Relaxed structures from a DFT study of interstitial H near the interface of HfSiO4 on Si(001)

They can include metastable forms and reference structures, such as a clean host or a free molecule. Learned potentials proposed many of the starting structures, and made any amorphous part.

A periodic cell (H5Hf19O88Si123, charge +1), relaxed in r2SCAN:
235
Lattice="10.8885 0 0 0 10.8885 0 -1.2979 0.0441 32.6726" pbc="T T T"
O 1.212 3.945 0.049
O 9.246 1.444 0.121
O 3.593 6.822 0.053
Si 0.256 5.229 0.447
Si 4.825 5.781 0.442
Si 5.633 10.257 0.442
Si 8.108 2.517 0.618
Si 7.435 8.659 0.614
Si 10.348 0.362 0.679
Si 2.284 2.892 0.739
Si 2.557 7.932 0.719
Si 9.332 4.193 1.725
Si 6.485 1.254 1.753
Si 6.455 6.884 1.788
Si 3.846 9.54 1.845
Si 3.845 4.158 1.901
Si 9.193 9.58 1.871
Si 1.044 1.422 2.035
Si 1.106 6.735 2.05
Si 5.195 2.695 3.146
Si 7.892 5.499 3.083
Si 2.469 0.006 3.222
Si 10.561 8.183 3.214
Si 7.859 0.037 3.269
Si 10.583 2.855 3.283
Si 5.128 8.161 3.275
Si 2.507 5.438 3.38
Si 6.568 4.095 4.493
Si 3.81 1.393 4.571
Si 9.228 1.433 4.596
Si 9.195 6.827 4.56
Si 1.085 9.533 4.564
Si 6.505 9.544 4.614
Si 1.083 4.11 4.681
Si 3.826 6.836 4.692
Si 10.618 0.04 5.913
Si 5.221 5.437 5.938
Si 5.149 0.032 5.955
Si 2.448 2.718 5.978
Si 7.882 2.777 5.95
Si 10.579 5.497 5.957
Si 2.428 8.205 5.983
Si 7.867 8.178 5.96
Si 1.079 1.363 7.335
Si 6.522 1.4 7.298
Si 3.827 4.101 7.297
Si 9.243 4.122 7.332
Si 1.058 6.843 7.318
Si 6.535 6.807 7.344
Si 3.794 9.566 7.34
Si 9.256 9.56 7.278
Si 7.887 0.023 8.638
Si 2.447 5.471 8.638
Si 2.437 0.022 8.716
Si -0.282 2.746 8.683
Si 5.177 2.754 8.666
Si 7.896 5.464 8.718
Si -0.288 8.21 8.665
Si 5.157 8.183 8.689
Si 3.831 1.404 10.032
Si 9.219 1.375 10.025
Si 1.11 4.118 10.021
Si 3.776 6.819 10.042
Si 9.26 6.856 10.046
Si 6.548 9.553 10.031
Si 6.515 4.096 10.066
Si 1.068 9.531 10.058
Si 5.192 0.04 11.384
Si 7.854 2.704 11.42
Si 2.498 2.782 11.383
Si -0.247 5.493 11.372
Si 5.146 5.474 11.407
Si 2.425 8.169 11.431
Si 7.894 8.195 11.421
Si -0.315 10.897 11.377
Si 1.108 1.38 12.63
Si 9.253 4.119 12.665
Si 3.837 9.559 12.718
Si 3.834 4.122 12.826
Si 1.072 6.811 12.83
Si 6.504 6.834 12.763
Si 9.238 9.561 12.806
Si 6.496 1.356 12.851
Si -0.223 2.758 13.93
Si 2.443 0.039 14.004
Si 7.861 5.406 14.046
Si 5.179 8.249 14.139
Si 5.155 2.745 14.241
Si 2.473 5.475 14.203
Si -0.315 8.182 14.179
Si 7.86 10.867 14.221
Si 9.333 1.452 15.305
Si 1.06 4.038 15.423
Si 9.097 6.824 15.446
Si 1.16 9.573 15.423
Si 3.667 1.375 15.506
Si 3.869 6.867 15.542
Si 6.606 4.076 15.572
Si 6.528 9.494 15.694
Si -0.113 0.208 16.634
Si -0.495 5.295 16.594
Si 5.626 5.87 16.72
Si 8.357 2.974 16.788
Si 2.752 8.511 16.819
Si 4.898 10.786 16.824
Si 2.026 2.453 16.891
Si 7.32 7.537 16.892
O 9.362 4.202 17.268
O 0.906 1.291 17.436
O 3.854 9.632 17.554
H 9.989 10.342 17.641
O 0.322 6.158 17.709
O 5.347 0.828 18.109
O 8.184 2.053 18.1
H 5.249 5.522 18.113
O 2.114 8.162 18.299
O 2.401 2.993 18.377
O 7.618 7.518 18.526
Hf 0.595 7.166 19.32
O 3.131 0.63 19.618
Si 4.759 0.997 19.596
O -0.34 0.45 19.838
O 9.901 8.541 19.81
Hf 3.194 9.399 19.849
Hf 8.819 1.733 19.939
Hf 1.482 2.064 19.923
O 9.805 5.896 20.041
O -0.141 3.252 20.118
O 5.063 2.437 20.241
O 4.148 7.726 20.172
O 7.501 0.381 20.28
O 4.301 5.033 20.272
O 1.26 9.234 20.307
O 1.92 6.268 20.402
Hf 8.246 7.299 20.356
O 8.302 3.651 20.455
Si -0.239 9.848 20.512
O 5.185 10.532 20.459
Si 9.704 4.38 20.706
Si 3.499 6.355 20.785
Si 4.179 3.59 20.994
O 2.647 3.141 21.079
O 7.568 8.982 21.258
Si 6.608 10.382 21.412
O 7.094 6.195 21.76
O 1.357 0.928 21.873
O 9.317 1.667 22.099
O 3.15 9.744 22.053
O -0.645 9.89 22.072
O 9.977 4.71 22.291
O 3.662 6.508 22.373
O 4.841 3.855 22.505
O 9.244 7.33 22.472
O 6.894 0.584 22.631
O 5.713 9.267 22.606
Si 2.637 0.284 22.701
O 3.807 1.342 22.913
Si 8.001 1.682 23.108
Si 9.738 5.999 23.222
Hf 7.281 8.067 23.194
Hf -0.204 0.394 23.311
O 7.316 3.134 23.341
Hf 6.401 5.002 23.266
Hf 4.086 8.208 23.308
O 5.764 6.967 23.921
O 2.063 7.977 24.002
O 1.833 10.893 24.097
Hf 4.522 2.642 24.226
O 8.355 5.705 24.209
O 0.073 6.12 24.227
O 8.875 1.004 24.343
O 7.819 9.131 24.687
Si 1.372 6.808 24.901
O -0.256 10.023 24.949
O 5.662 1.285 25.011
H 8.513 5.461 25.134
O 3.971 9.195 25.142
O 5.599 4.379 25.155
O 2.473 5.661 25.224
O 2.968 3.091 25.345
Hf 1.734 9.441 25.732
Hf 8.851 10.334 25.808
Si 2.509 4.38 26.221
O 0.96 7.675 26.198
Si 5.898 1.082 26.579
Si 4.518 9.248 26.678
O 7.437 0.689 26.92
O -1.065 1.178 26.942
O 1.04 4.297 26.925
O 5.639 8.138 27.043
O 5.059 10.707 27.071
Hf 5.68 4.415 27.232
O 1.194 10.646 27.201
O 5.594 2.486 27.282
O 8.977 9.169 27.399
O 3.57 4.595 27.451
O 3.136 9.098 27.488
O 7.639 4.739 27.654
Si 0.201 0.789 27.817
O 1.127 2.028 28.386
O 5.181 6.136 28.638
Si 5.793 7.644 28.61
Hf 8.402 1.098 28.685
Hf 0.59 4.104 28.783
O 9.555 3.219 28.855
Si 8.64 4.618 28.938
Si 8.47 8.889 28.903
O 3.535 0.853 29.037
O -0.928 5.623 29.021
O 7.379 7.675 28.977
O -0.592 0.309 29.179
O 5.244 3.807 29.514
O 7.831 10.265 29.457
Si 2.312 1.702 29.567
O 1.615 5.721 29.634
O 4.896 8.571 29.558
Hf 3.665 5.049 29.719
Hf 3.347 9.793 29.675
O 7.164 2.086 29.767
O -1.09 8.513 29.817
O 2.404 3.314 29.89
O 1.618 8.783 29.916
O 7.699 4.578 30.264
Si 6.542 3.414 30.411
Hf 0.179 7.029 30.404
O 1.583 0.669 30.592
Hf 0.195 10.107 30.744
O 3.98 5.383 31.593
O 3.855 10.269 31.555
O -0.949 6.095 31.703
O 6.123 3.218 31.947
H 6.558 8.299 31.916
O -1.048 10.807 32.031
O 0.403 8.431 32.051
H 1.695 2.232 32.322

A periodic cell (H5Hf19O88Si123, charge +1), relaxed in r2SCAN:
235
Lattice="10.8885 0 0 0 10.8885 0 -1.2979 0.0441 32.6726" pbc="T T T"
O 1.187 3.996 0.031
O 9.186 1.52 0.179
Si 4.782 5.848 0.415
Si 0.256 5.294 0.451
Si 5.599 10.319 0.457
Si 7.401 8.716 0.604
Si 10.302 0.426 0.66
Si 8.064 2.6 0.686
Si 2.26 2.939 0.719
Si 2.537 8.024 0.69
Si 9.327 4.261 1.746
Si 6.45 1.304 1.78
Si 6.424 6.932 1.771
Si 3.818 4.211 1.879
Si 3.833 9.585 1.862
Si 9.172 9.624 1.854
Si 1.026 1.457 2.01
Si 1.107 6.804 2.039
Si 5.159 2.749 3.15
Si 7.866 5.553 3.083
Si 2.445 0.05 3.22
Si 10.54 8.228 3.204
Si 7.842 0.074 3.268
Si 10.575 2.89 3.277
Si 5.113 8.197 3.279
Si 2.491 5.487 3.369
Si 6.55 4.135 4.491
Si 3.786 1.433 4.572
Si 9.217 1.467 4.59
Si 9.178 6.87 4.557
Si 1.067 9.568 4.56
Si 6.495 9.575 4.615
Si 1.074 4.146 4.672
Si 3.815 6.867 4.692
Si 5.133 0.064 5.949
Si 10.602 0.07 5.913
Si 7.866 2.806 5.943
Si 5.207 5.466 5.941
Si 10.562 5.526 5.947
Si 2.43 2.752 5.981
Si 2.411 8.234 5.977
Si 7.855 8.21 5.964
Si 1.067 1.388 7.334
Si 6.513 1.422 7.294
Si 3.818 4.123 7.299
Si 9.233 4.144 7.326
Si 6.526 6.83 7.344
Si 1.047 6.863 7.312
Si 3.783 9.589 7.335
Si 9.247 9.584 7.28
Si 7.876 0.04 8.637
Si 2.434 5.489 8.635
Si 2.426 0.04 8.712
Si -0.295 2.764 8.681
Si 5.167 2.769 8.666
Si 7.885 5.48 8.716
Si -0.297 8.225 8.663
Si 5.146 8.202 8.686
Si 3.825 1.413 10.031
Si 9.214 1.384 10.025
Si 1.104 4.127 10.019
Si 3.769 6.83 10.038
Si 9.255 6.865 10.043
Si 6.542 9.563 10.03
Si 6.511 4.105 10.064
Si 1.064 9.54 10.055
Si 5.186 0.045 11.383
Si 7.848 2.707 11.419
Si 2.49 2.786 11.383
Si -0.255 5.496 11.37
Si 5.136 5.476 11.403
Si 2.42 8.174 11.43
Si 7.888 8.198 11.419
Si -0.318 10.901 11.375
Si 1.108 1.375 12.634
Si 9.253 4.112 12.662
Si 3.838 9.559 12.717
Si 3.833 4.117 12.826
Si 1.071 6.806 12.823
Si 6.5 6.826 12.759
Si 9.236 9.559 12.803
Si 6.495 1.353 12.851
Si -0.229 2.745 13.933
Si 2.45 0.035 14.011
Si 7.852 5.386 14.04
Si 5.179 8.24 14.133
Si 5.156 2.737 14.245
Si 2.466 5.465 14.199
Si -0.316 8.172 14.169
Si 7.857 10.859 14.22
Si 9.332 1.435 15.315
Si 1.067 4.011 15.421
Si 9.097 6.802 15.422
Si 1.166 9.555 15.413
Si 3.687 1.359 15.521
Si 3.871 6.853 15.529
Si 6.612 4.051 15.585
Si 6.536 9.473 15.689
Si -0.106 0.185 16.627
Si -0.501 5.267 16.568
Si 5.624 5.854 16.71
Si 8.364 2.941 16.822
Si 2.76 8.495 16.808
Si 4.92 10.76 16.84
Si 2.038 2.426 16.897
Si 7.332 7.507 16.875
O 9.364 4.184 17.267
O 0.922 1.26 17.42
O 3.865 9.607 17.546
H 9.994 10.319 17.631
O 0.328 6.148 17.654
O 5.399 0.756 18.145
H 5.24 5.515 18.103
O 8.22 2.034 18.151
O 2.118 8.141 18.279
O 2.422 2.951 18.386
O 7.65 7.456 18.496
Hf 0.619 7.099 19.29
O 3.192 0.578 19.643
Si 4.826 0.933 19.641
O 9.928 8.481 19.74
O -0.305 0.39 19.83
Hf 3.221 9.339 19.856
Hf 8.864 1.683 19.986
Hf 1.553 2.023 19.952
O 9.854 5.804 20.02
O 4.178 7.662 20.098
O -0.092 3.173 20.169
O 5.131 2.381 20.272
O 4.372 4.984 20.3
O 1.971 6.155 20.289
Hf 8.284 7.195 20.329
O 1.291 9.156 20.313
O 7.536 0.356 20.392
Si -0.216 9.769 20.462
O 5.239 10.478 20.52
O 8.369 3.577 20.55
Si 3.524 6.304 20.739
Si 9.775 4.322 20.764
Si 4.263 3.548 21.029
O 2.728 3.082 21.11
O 7.585 8.878 21.239
Si 6.657 10.278 21.481
O 7.087 6.112 21.683
O 1.417 0.844 21.868
O -0.63 9.798 22.018
O 3.187 9.662 22.065
O 9.391 1.551 22.179
O -0.816 4.677 22.328
O 3.562 6.536 22.321
O 9.309 7.274 22.364
O 4.918 3.802 22.541
O 5.747 9.14 22.627
Si 2.69 0.2 22.706
O 7.028 0.384 22.781
O 3.863 1.25 22.95
Hf 7.301 7.823 23.104
Si 8.093 1.545 23.202
Hf -0.14 0.256 23.269
Si 9.71 5.967 23.252
O 7.413 2.987 23.426
Hf 6.608 4.897 23.371
Hf 4.125 8.113 23.351
O 5.714 6.805 23.874
O 8.294 5.764 24.068
O 2.098 7.958 24.08
O 1.856 10.84 24.097
Hf 4.491 2.638 24.21
O 0.066 6.151 24.253
O 9.017 0.898 24.471
O 7.783 8.821 24.696
O -0.241 9.78 24.821
Si 1.373 6.777 24.948
O 5.682 1.371 25.073
O 3.981 9.241 25.173
O 2.93 3.061 25.336
O 5.644 4.236 25.259
O 2.51 5.646 25.26
Hf 1.749 9.41 25.72
Hf 8.877 9.919 25.721
H 9.587 1.644 25.922
Si 2.551 4.356 26.241
O 1.023 7.644 26.273
Si 6.137 1.008 26.538
O 7.631 0.391 26.734
Si 4.495 9.369 26.707
O -1.063 1.73 26.877
O 1.092 4.355 26.978
O 0.917 10.773 26.955
O 5.536 8.199 27.11
O 5.146 10.785 27.115
Hf 5.792 4.308 27.3
O 8.994 8.938 27.402
O 6.344 2.339 27.466
O 3.658 4.436 27.457
O 3.077 9.346 27.493
Si 0.132 0.982 27.715
O 7.636 4.875 27.77
O 1.133 2.104 28.341
Hf 8.209 1.255 28.618
O 5.146 6.12 28.629
Si 5.688 7.657 28.651
Hf 0.58 4.196 28.816
O 9.537 3.333 28.926
Si 8.388 8.903 28.892
O -0.748 0.452 28.983
Si 8.64 4.734 29.035
O 3.512 0.907 29.057
O -0.923 5.735 29.08
O 7.258 7.742 29.071
O 7.763 10.347 29.291
Si 2.271 1.749 29.549
O 5.298 3.775 29.519
O 1.641 5.789 29.636
O 4.723 8.524 29.598
Hf 3.677 5.043 29.712
Hf 3.259 9.848 29.715
O 1.5 8.858 29.846
O 2.369 3.349 29.911
O 9.693 8.59 29.866
O 7.26 2.099 30.045
O 7.695 4.656 30.36
Hf 0.187 7.121 30.398
O 1.473 0.702 30.502
Si 6.563 3.465 30.518
Hf 0.035 10.19 30.652
O 3.96 5.425 31.575
O 3.776 10.342 31.577
O -0.911 6.193 31.726
H 6.514 8.366 31.899
O -1.164 10.924 31.944
O 6.063 3.338 32.034
O 0.395 8.593 32.034
H 1.665 2.279 32.296
O 2.256 6.942 32.665

A periodic cell (H5Hf19O88Si123, net moment 1 μB), relaxed in r2SCAN:
235
Lattice="10.8885 0 0 0 10.8885 0 -1.2979 0.0441 32.6726" pbc="T T T"
O 1.204 3.936 0.075
O 3.599 6.822 0.094
O 9.247 1.433 0.156
Si 0.253 5.228 0.447
Si 4.832 5.775 0.423
Si 5.624 10.247 0.431
Si 8.106 2.509 0.635
Si 7.435 8.655 0.612
Si 10.352 0.35 0.692
Si 2.283 2.884 0.745
Si 2.547 7.93 0.721
Si 9.333 4.188 1.73
Si 6.48 1.239 1.756
Si 6.455 6.877 1.783
Si 3.843 9.534 1.848
Si 3.849 4.155 1.895
Si 9.187 9.572 1.878
Si 1.043 1.418 2.046
Si 1.104 6.728 2.057
Si 5.192 2.687 3.141
Si 7.89 5.495 3.08
Si 10.557 8.175 3.214
Si 2.469 10.888 3.225
Si 7.853 0.029 3.272
Si 10.58 2.853 3.288
Si 5.126 8.154 3.27
Si 2.507 5.429 3.377
Si 6.562 4.091 4.485
Si 3.807 1.39 4.567
Si 9.222 1.428 4.591
Si 9.19 6.822 4.557
Si 1.079 9.528 4.558
Si 6.498 9.536 4.611
Si 1.081 4.107 4.679
Si 3.823 6.831 4.685
Si 10.61 0.035 5.908
Si 7.874 2.774 5.945
Si 5.216 5.431 5.933
Si 5.144 0.028 5.952
Si 2.444 2.712 5.976
Si 10.574 5.494 5.954
Si 2.421 8.2 5.976
Si 7.862 8.172 5.957
Si 1.071 1.358 7.323
Si 6.514 1.397 7.29
Si 3.821 4.098 7.289
Si 9.236 4.118 7.322
Si 1.051 6.843 7.31
Si 6.527 6.803 7.333
Si 3.785 9.564 7.328
Si 9.247 9.556 7.27
Si 7.878 0.02 8.632
Si 2.44 5.471 8.632
Si 2.427 0.019 8.709
Si -0.29 2.741 8.675
Si 5.166 2.75 8.664
Si 7.886 5.461 8.713
Si -0.297 8.209 8.662
Si 5.147 8.181 8.68
Si 3.816 1.401 10.021
Si 9.21 1.374 10.012
Si 1.101 4.114 10.004
Si 3.767 6.822 10.029
Si 9.247 6.854 10.034
Si 1.061 9.531 10.048
Si 6.533 9.552 10.016
Si 6.505 4.096 10.055
Si 5.174 0.037 11.378
Si 7.845 2.703 11.413
Si 2.484 2.785 11.382
Si -0.257 5.487 11.362
Si 5.134 5.474 11.401
Si 2.417 8.17 11.428
Si 7.877 8.193 11.413
Si -0.324 10.899 11.373
Si 1.094 1.386 12.623
Si 9.241 4.12 12.651
Si 3.824 9.56 12.713
Si 6.477 1.36 12.83
Si 3.823 4.127 12.816
Si 1.065 6.801 12.808
Si 6.482 6.839 12.753
Si 9.222 9.559 12.782
Si -0.242 2.763 13.947
Si 2.432 0.051 14.01
Si 7.847 5.404 14.042
Si -0.329 8.169 14.147
Si 5.158 8.245 14.148
Si 5.148 2.755 14.236
Si 2.464 5.479 14.207
Si 7.837 10.866 14.195
Si 9.292 1.445 15.285
Si 1.055 4.044 15.421
Si 9.078 6.831 15.415
Si 1.134 9.554 15.373
Si 3.663 1.401 15.493
Si 6.599 4.082 15.571
Si 3.842 6.876 15.555
Si 6.523 9.5 15.667
Si -0.162 0.168 16.584
Si -0.498 5.325 16.607
Si 5.613 5.877 16.72
Si 8.353 2.963 16.819
Si 2.714 8.543 16.828
Si 4.894 10.802 16.816
Si 1.991 2.435 16.914
Si 7.319 7.548 16.902
O 9.361 4.209 17.226
O 0.885 1.247 17.281
O 3.848 9.646 17.442
H 9.964 10.31 17.612
O 0.298 6.24 17.663
O 5.359 0.815 18.099
O 8.192 2.038 18.104
H 5.24 5.506 18.106
O 2.025 8.26 18.268
O 2.327 2.956 18.388
O 7.637 7.554 18.496
Hf 0.555 7.226 19.34
O 3.137 0.637 19.567
Si 4.763 1.004 19.596
O -0.335 0.486 19.817
O 9.887 8.609 19.81
Hf 8.811 1.727 20.01
O 9.81 5.916 19.999
O 4.139 7.746 19.999
Hf 3.171 9.444 19.99
Hf 1.487 2.095 20.079
O 5.057 2.457 20.211
O -0.131 3.279 20.165
O 4.316 5.059 20.214
O 7.451 0.399 20.291
O 1.936 6.289 20.302
O 8.301 3.681 20.392
Hf 8.239 7.316 20.394
O 1.234 9.214 20.363
O 5.16 10.54 20.474
Si -0.254 9.899 20.572
Si 9.691 4.412 20.713
Si 3.516 6.398 20.69
Si 4.229 3.644 21.001
O 2.691 3.203 21.114
O 7.571 9.005 21.279
Si 6.584 10.369 21.445
O 7.03 6.25 21.662
O 1.448 0.872 21.803
O 9.198 1.704 22.096
O 3.179 9.728 22.072
O -0.648 10.048 22.097
O 9.906 4.758 22.284
O 3.642 6.616 22.265
O 9.279 7.382 22.357
O 4.886 3.913 22.485
O 5.711 9.232 22.615
Si 2.659 0.275 22.73
O 6.822 0.577 22.654
O 3.839 1.327 22.928
Si 7.935 1.662 23.141
Si 9.644 6.047 23.229
Hf 7.332 8.015 23.211
Hf 6.527 5.058 23.341
O 7.21 3.087 23.411
Hf 4.123 8.181 23.368
Hf -0.182 0.568 23.462
H 0.414 2.304 23.834
O 5.723 6.964 23.927
O 2.082 7.978 24.042
O 8.23 5.911 24.058
O 1.865 10.837 24.104
Hf 4.612 2.659 24.175
O 0.028 6.196 24.185
O 8.794 0.977 24.373
O 7.826 9.111 24.699
Si 1.332 6.808 24.896
O 5.669 1.279 25.052
O -0.236 10.096 25.067
O 5.624 4.412 25.183
O 2.431 5.65 25.217
O 3.968 9.212 25.2
O 3.095 3.111 25.353
Hf 1.702 9.444 25.734
Hf 8.824 10.332 25.818
Si 2.537 4.368 26.202
O 0.948 7.673 26.212
Si 5.888 1.097 26.617
Si 4.521 9.267 26.72
O 1.081 4.253 26.936
O 7.421 0.672 26.968
O 9.813 1.17 26.984
O 5.659 8.176 27.099
O 5.034 10.734 27.131
Hf 5.705 4.43 27.203
O 5.622 2.504 27.331
O 1.223 10.611 27.291
O 8.948 9.181 27.436
O 3.582 4.62 27.462
O 3.164 9.073 27.567
O 7.619 4.729 27.746
Si 0.2 0.767 27.833
O 1.117 2.012 28.415
Hf 8.399 1.096 28.705
O 5.185 6.145 28.662
Si 5.794 7.653 28.652
Hf 0.594 4.091 28.772
O 9.56 3.217 28.9
Si 8.455 8.898 28.934
Si 8.639 4.61 28.992
O 7.374 7.68 29.045
O 3.532 0.848 29.084
O -0.928 5.622 29.061
O -0.598 0.304 29.209
O 7.834 10.271 29.517
Si 2.3 1.696 29.589
O 5.238 3.805 29.574
O 1.613 5.717 29.641
O 4.898 8.561 29.627
Hf 3.333 9.769 29.643
Hf 3.675 5.043 29.683
O 7.175 2.079 29.823
O -1.094 8.511 29.837
O 2.396 3.309 29.904
O 1.602 8.761 29.939
O 7.718 4.566 30.341
Si 6.546 3.412 30.442
Hf 0.171 7.014 30.379
O 1.569 0.669 30.626
Hf 0.192 10.098 30.741
O 3.975 5.392 31.588
O 3.836 10.262 31.567
O -0.954 6.101 31.725
H 6.572 8.29 31.923
O 6.116 3.214 31.985
O 0.395 8.42 32.07
O -1.034 10.786 32.067
H 1.69 2.216 32.335

A periodic cell (H5Hf19O88Si123, net moment 1 μB), relaxed in r2SCAN:
235
Lattice="10.8885 0 0 0 10.8885 0 -1.2979 0.0441 32.6726" pbc="T T T"
O 9.244 1.432 0.116
O 1.207 3.938 0.061
O 3.584 6.808 0.055
Si 4.821 5.769 0.436
Si 0.245 5.216 0.47
Si 5.629 10.243 0.451
Si 8.097 2.499 0.616
Si 7.433 8.648 0.629
Si 10.346 0.355 0.687
Si 2.552 7.919 0.73
Si 2.279 2.882 0.752
Si 9.319 4.175 1.734
Si 6.483 1.24 1.766
Si 6.45 6.869 1.796
Si 3.847 4.146 1.907
Si 3.842 9.527 1.856
Si 9.193 9.572 1.884
Si 1.039 1.411 2.05
Si 1.103 6.725 2.067
Si 7.888 5.487 3.099
Si 5.195 2.684 3.161
Si 10.561 8.175 3.233
Si 2.467 10.884 3.239
Si 7.859 0.027 3.286
Si 10.578 2.844 3.298
Si 5.126 8.148 3.289
Si 2.51 5.428 3.393
Si 6.567 4.084 4.515
Si 3.811 1.382 4.589
Si 9.227 1.423 4.617
Si 9.195 6.816 4.579
Si 1.086 9.522 4.588
Si 6.505 9.531 4.631
Si 1.083 4.1 4.696
Si 3.826 6.824 4.712
Si 10.619 0.032 5.936
Si 5.151 0.022 5.975
Si 2.449 2.708 5.997
Si 7.884 2.767 5.973
Si 5.223 5.427 5.961
Si 10.583 5.488 5.977
Si 2.43 8.193 6.006
Si 7.868 8.167 5.98
Si 6.525 1.389 7.322
Si 3.829 4.09 7.321
Si 1.062 6.831 7.346
Si 9.257 9.55 7.302
Si 1.083 1.355 7.359
Si 9.249 4.112 7.356
Si 6.538 6.797 7.368
Si 3.798 9.556 7.365
Si 2.442 0.013 8.736
Si 7.89 0.013 8.663
Si -0.276 2.738 8.708
Si 5.181 2.744 8.688
Si 2.453 5.459 8.665
Si 7.903 5.457 8.74
Si -0.283 8.202 8.687
Si 5.163 8.173 8.714
Si 3.838 1.394 10.054
Si 9.224 1.367 10.051
Si 1.117 4.105 10.053
Si 6.523 4.088 10.087
Si 3.785 6.808 10.07
Si 9.266 6.85 10.07
Si 1.074 9.523 10.081
Si 6.553 9.542 10.062
Si 5.193 0.031 11.404
Si 7.862 2.7 11.438
Si 2.506 2.764 11.406
Si -0.239 5.489 11.391
Si 5.162 5.465 11.43
Si 2.43 8.16 11.446
Si 7.905 8.187 11.444
Si -0.307 10.89 11.396
Si 1.117 1.362 12.658
Si 9.263 4.115 12.681
Si 3.835 9.551 12.738
Si 3.846 4.107 12.842
Si 6.523 6.825 12.791
Si 9.251 9.553 12.831
Si 6.502 1.35 12.865
Si 1.082 6.808 12.852
Si -0.205 2.763 13.924
Si 2.435 10.898 14.025
Si 7.889 5.405 14.06
Si 5.189 8.244 14.126
Si 2.488 5.469 14.202
Si -0.299 8.178 14.203
Si 7.869 10.867 14.224
Si 5.164 2.731 14.253
Si 9.351 1.46 15.294
Si 1.072 4.042 15.425
Si 3.655 1.359 15.505
Si 9.126 6.817 15.476
Si 3.893 6.861 15.53
Si 1.17 9.551 15.484
Si 6.627 4.07 15.57
Si 6.532 9.479 15.676
Si -0.111 0.222 16.637
Si -0.459 5.295 16.628
Si 5.653 5.87 16.701
Si 8.379 2.983 16.761
Si 2.775 8.451 16.845
Si 4.894 10.76 16.79
Si 2.029 2.456 16.876
Si 7.331 7.547 16.867
O 9.39 4.193 17.281
O 0.901 1.311 17.46
O 3.864 9.604 17.581
H 9.962 10.379 17.638
O 0.361 6.111 17.792
O 5.355 0.817 18.065
O 8.185 2.06 18.076
H 5.261 5.528 18.093
O 2.406 3.011 18.364
O 2.246 8.018 18.364
O 7.609 7.585 18.508
Hf 0.643 7.118 19.401
Si 4.762 0.994 19.541
O 3.133 0.632 19.597
O -0.333 0.452 19.825
O 9.956 8.524 19.773
Hf 3.232 9.396 19.813
Hf 8.821 1.744 19.896
Hf 1.483 2.076 19.889
O 9.785 5.893 20.07
O 5.085 2.428 20.183
O -0.14 3.267 20.154
O 1.301 9.26 20.243
O 7.467 0.439 20.255
O 4.302 5.026 20.284
Hf 8.225 7.34 20.338
O 5.186 10.524 20.406
O 8.29 3.628 20.476
O 4.118 7.768 20.488
Si -0.208 9.842 20.468
O 1.945 6.297 20.636
Si 9.682 4.38 20.745
Si 3.543 6.306 20.932
Si 4.216 3.555 20.978
O 2.678 3.123 21.058
O 7.643 9.076 21.259
Si 6.6 10.404 21.379
O 6.856 6.424 21.62
O 1.36 0.969 21.88
O -0.566 9.848 22.044
O 3.149 9.818 22.036
O 9.361 1.6 22.076
O 9.884 4.705 22.337
O 9.201 7.356 22.376
O 4.93 3.785 22.468
O 3.973 6.317 22.521
O 6.88 0.633 22.601
O 5.735 9.323 22.555
Si 2.649 0.344 22.696
O 3.822 1.383 22.923
Si 8.083 1.572 23.092
Hf 6.052 5.439 23.224
Si 9.496 6.004 23.24
Hf 7.352 8.144 23.183
Hf 4.065 8.292 23.228
Hf -0.153 0.347 23.289
O 7.464 3.063 23.471
O 2.05 7.906 23.891
H 8.058 3.581 24.032
O 8.018 5.816 23.95
O 5.713 7.237 24.036
O 1.852 10.899 24.089
Hf 4.546 2.691 24.228
O -0.137 6.214 24.232
O 8.947 0.967 24.342
O 7.826 9.248 24.663
Si 1.265 6.787 24.805
O -0.224 9.979 24.939
O 5.722 1.328 24.964
O 5.521 4.455 25.1
O 2.313 5.581 25.115
O 3.943 9.204 25.091
O 2.962 3.073 25.344
Hf 1.744 9.421 25.711
Hf 8.91 10.332 25.837
O 0.988 7.661 26.14
Si 2.462 4.37 26.185
Si 5.917 1.109 26.536
Si 4.521 9.263 26.627
O 7.447 0.713 26.917
O -1.051 1.17 26.947
O 1.018 4.26 26.939
O 5.641 8.16 27.019
O 5.06 10.73 26.989
O 5.566 2.518 27.216
Hf 5.66 4.452 27.186
O 1.18 10.606 27.195
O 3.541 4.65 27.396
O 8.987 9.152 27.41
O 3.15 9.11 27.452
O 7.594 4.701 27.697
Si 0.21 0.763 27.825
O 1.13 2.005 28.386
O 5.166 6.148 28.611
Si 5.784 7.654 28.584
Hf 8.4 1.102 28.691
Hf 0.571 4.085 28.79
O 9.534 3.19 28.872
Si 8.465 8.88 28.911
O 3.547 0.847 29.03
Si 8.614 4.591 28.958
O -0.953 5.594 29.042
O 7.366 7.674 28.968
O -0.592 0.291 29.184
O 5.22 3.812 29.502
O 4.893 8.577 29.54
O 7.829 10.262 29.454
Si 2.32 1.694 29.561
O 1.591 5.707 29.636
O 7.122 2.072 29.739
Hf 3.651 5.056 29.698
Hf 3.345 9.791 29.679
O -1.101 8.5 29.833
O 2.403 3.308 29.875
O 1.618 8.777 29.911
O 7.684 4.548 30.293
Si 6.509 3.398 30.404
Hf 0.16 7.009 30.421
O 1.595 0.655 30.585
Hf 0.198 10.095 30.752
O 3.964 5.388 31.574
O 3.855 10.253 31.558
O -0.963 6.084 31.722
O 6.095 3.18 31.939
H 6.553 8.292 31.927
O -1.041 10.802 32.038
O 0.403 8.417 32.054
H 1.679 2.225 32.326
